First-principles data

crystal	space group	case	theory	result
Zr6NiSn2	P-62m, hexagonal	(21-30) surface, without spin polarization	r²SCAN	surface energy per unit area 1.8 J m⁻²
Hg2MnBr6	P-31m, trigonal	-	r²SCAN+rVV10	bulk modulus B0 22 GPa